First-principles data

- Zn/GaAs(110) (single adatom, bare surface): transition-state theory on PBEsol with r2SCAN+rVV10's prefactor (remark: the same calculation in r2SCAN+rVV10 missed its lab check on barriers) rate per path of hopping in the second easiest direction (25 °C) 0.90 s⁻¹, rate per path of hopping in the second easiest direction (100 °C) 460 s⁻¹, rate per path of hopping in the second easiest direction (250 °C) 560000 s⁻¹, rate per path of hopping in the second easiest direction (400 °C) 2.9e+07 s⁻¹
- lone Sb ad-atom on Al(110): transition-state theory on r2SCAN+rVV10 (remark: this method missed its lab check on barriers) rate per path of hopping in the second easiest direction (25 °C) 0.40 s⁻¹, rate per path of hopping in the second easiest direction (100 °C) 130 s⁻¹, rate per path of hopping in the second easiest direction (250 °C) 97000 s⁻¹, rate per path of hopping in the second easiest direction (400 °C) 3.8e+06 s⁻¹
- a single Zn adatom on Cu(110): transition-state theory on r2SCAN+rVV10 (remark: this method missed its lab check on barriers) rate per path of hopping in the second easiest direction (25 °C) 0.31 s⁻¹, rate per path of hopping in the second easiest direction (100 °C) 140 s⁻¹, rate per path of hopping in the second easiest direction (250 °C) 150000 s⁻¹, rate per path of hopping in the second easiest direction (400 °C) 7.3e+06 s⁻¹
- a single Sn adatom on Si(100)-(2×1), with one Cl on each dimer atom: transition-state theory on r2SCAN+rVV10 (remark: this method missed its lab check on barriers; the adatom is metastable, as it's lower once it enters or rearranges the surface; may depend on the cell and k-mesh) rate per path of hopping in the second easiest direction (25 °C) 0.33 s⁻¹, rate per path of hopping in the second easiest direction (100 °C) 120 s⁻¹, rate per path of hopping in the second easiest direction (250 °C) 94000 s⁻¹, rate per path of hopping in the second easiest direction (400 °C) 3.9e+06 s⁻¹
- Ti/InP(110) (single adatom, bare surface): transition-state theory on rev-vdW-DF2 with r2SCAN+rVV10's prefactor (remark: the same calculation in r2SCAN+rVV10 missed its lab check on barriers; the adatom is metastable, as it's lower once it enters or rearranges the surface; it lies within the top layers, so is no ordinary adatom; assumes that the spin changes freely along the path) rate per path of hopping in the second easiest direction (25 °C) 7.2e-28 s⁻¹, rate per path of hopping in the second easiest direction (100 °C) 8.9e-20 s⁻¹, rate per path of hopping in the second easiest direction (250 °C) 1.5e-10 s⁻¹, rate per path of hopping in the second easiest direction (400 °C) 2e-05 s⁻¹